Computed values

Crystal & Space group & Case & Method & Calculated VBM–CBM gap [eV] \\
\hline
(11-20) Ti2TaMo3 surface & P3m1, trigonal & film 4.5 angstroms in thickness & HSEsol & 0.00 \\
Ni8Sb & I4/mmm & - & PBEsol+SOC & 0.00 \\
(11-20) Mn2AsSb surface & P-6m2, hexagonal & film 3.7 angstroms in thickness & DFT (PBEsol) & 0.00 \\
Ge2Si3 & C2/c, monoclinic & - & HSEsol & 1.02 \\